Within rev-vdW-DF2, CH3C(C)C(CH)CH3* dissociation to CH3C(C)C(C)CH3* + H* at the (0001) surface of ruthenium is found to have a C–H distance in the transition state, breaking bond of 1.59 Å, a ν_imag of the transition state (magnitude, slab frozen) of 814 cm⁻¹, a net QTAIM charge on the adsorbate in the transition state of -0.90 e and a zero-point energy correction to the forward activation energy of -0.11 eV.
The reaction O-H* + HfCp(OMe)3 → O-Hf(C5H5)(OMe)2* + MeOH (HfCp(OMe)3 = (cyclopentadienyl)trimethoxohafnium) on amorphous SiO2 with 4.1×10¹⁴ OH/cm² (supercell area of 1.45 nm²) was studied in r2SCAN+rVV10 (remark: one patch of a glass that a learned potential made; the slab has a lower form), where its H–O separation at the saddle point for the bond that forms equals 1.33 Å, its Hf–O separation at the saddle point for the bond that forms equals 2.29 Å, its d_TS(O–H) of the bond cleaved in the reaction equals 1.10 Å, its d_TS(Hf–O) of the bond cleaved in the reaction equals 2.09 Å, its lower bound on the magnitude of the imaginary vibrational frequency at the transition state equals 150 cm⁻¹ and its zero-point correction to the activation energy measured from the separated reactants equals 0.02 eV.
B2 TiRu (Pm-3m) (r2SCAN structure) was studied in LAK, where its ⟨v_F⟩ equals 7.49 ×10⁵ m/s.
Within RPBE, O segregated to the coincidence interface between Cu(111) and C-terminated 3C-SiC(-1-1-1) (areal solute density 1/0.72 nm⁻², commensurate 13:9 surface cells, θ = 13.9°, ε(SiC) = -1.4%, -1.4%) (remark: the same calculation in r2SCAN missed its lab check; an idealized interface, with no sites tried inside the SiC) is found to have a Rice-Wang embrittlement energy per solute atom, signed negative for embrittlers and positive for cohesion enhancers, solute ending up on the Cu fracture surface of -0.70 eV.
a free-standing (001) film of 2 cation layers cut from tetragonal (P42/nmc) HfO2 (indexed on a 3.6 × 3.6 × 5.2 Å cell, with 2 H2O taken up on each face per 25 Å² cell) was studied in r2SCAN+rVV10 (remark: not checked against measurements; the film left that phase as it relaxed, and what it became depends on the search; sensitive to the arrangement of H; the k-mesh can miss a band edge), where its ionization energy averaged over both surfaces equals 5.64 eV, its average electron affinity (EA) of the top and bottom surfaces equals 0.74 eV and its theoretical electronic band gap (counting any surface states) equals 4.9 eV.
gaseous ClO3 (name: chlorine trioxide) was studied in ωB97X-D3(BJ), where its zero-point energy equals 0.307 eV.
Within transition-state theory on ωB97M(2)//PBE0-D3(BJ), the gas-phase reaction ZnH(OEt) → ZnH(OH) + C2H4 (remark: not checked against measurements) is found to have a log10 k∞ (s⁻¹) at 200 °C of -14.9, a log10 k∞ (s⁻¹) at 300 °C of -9.9 and a log10 k∞ (s⁻¹) at 400 °C of -6.4.
Within RPBE, an O vacancy near the interface of SiO2 on Si(001) (model 2) (1.4 Å into the Si from interface 1, total charge 0, reaction: Si-Si + HF → Si-F + H-Si) (remark: one path at one site in one model; may include a change elsewhere in the stack; not checked against measurements) is found to have a barrier for the forward reaction of 1.38 eV, a back-reaction barrier, E_b,rev of 1.60 eV and an energy of the final state relative to the initial state of -0.22 eV.
Within DFT (PBEsol), TiO2 rutile with mixed substitutional and interstitial Be doping (1 Ti-site Be and 1 Be_i per 16 f.u.) (energetically most favorable arrangement found, stress-free cell (C2/m)) (remark: not checked against measurements; the rutile cell is partly reconstructed; the rutile cell can't hold a distortion that may lower it) is found to have a minimum Γ-point optical phonon wavenumber (49-atom cell, without LO/TO splitting) of 66 cm⁻¹ and a frequency of the hardest optical Γ mode in the 49-atom cell with no LO-TO correction of 839 cm⁻¹.
Within DFT (r2SCAN), an O atom (bonded to 2 In, 1 Ga and 1 Zn; 2.77 Å from the defect) at an O vacancy holding one H (charge +1; as H on metal; the missing O was bonded to 2 In and 2 Zn; nearest metals In at 2.0 Å, Zn at 2.2 Å, In at 2.3 Å, Zn at 2.6 Å and In at 3.4 Å) in amorphous multicomponent oxide with In, Ga and Zn cations in a mole ratio of 4:2:3 (remark: not checked against measurements; a learned potential made the glass; without the cell's charged background, about 0.2 eV higher per unit of positive charge; with the core hole its sign may differ) is found to have an O 1s binding energy shift in the initial-state approximation, relative to the O mean in the pristine film of 0.51 eV and an initial-state oxygen 1s core-electron binding energy minus that of the same atom without the defect of 0.08 eV.
the gas-phase dissociative electron attachment e⁻ + RhCp(PMe3) → Rh(PMe3) + Cp⁻ was studied in PBE0-D3(BJ)//ωB97X-D3(BJ) (remark: not checked against measurements; a ground state's spin is unsure), where its minimum energy thermochemically required for the reaction at 0 K equals 1.21 eV.
Within DFT (LDA), P21/c HfO2 with 9.38% of the cations replaced by Mg, charge-balanced by O vacancies at 4.69% site concentration (relaxed lattice parameters and positions (zero stress), one Hf29Mg3O61 SQS, no configurational averaging) (remark: not checked against measurements) is found to have a smallest pseudocubic lattice constant of 5.067 Å, a middle pseudocubic lattice parameter of 5.088 Å and a longest pseudocubic lattice parameter of 5.220 Å.